DFT results

With r2SCAN+rVV10, we obtain for Ta(NMe2)5 adsorbed on bare TiN(111), ending in Ti (molecular adsorption, coverage 0.68 nm⁻²) (remark: the slab's magnetism is unchecked; the slab's magnetism is probably much exaggerated; at best metastable, as a reacted form is lower in r2SCAN+rVV10) a min. d(H–Ti), adsorbate H to surface Ti of 2.19 Å, a largest Δr(C–H) upon adsorption of 0.036 Å, a largest Δr(Ta–N) upon adsorption of 0.033 Å and a largest Δr(C–N) upon adsorption of -0.014 Å.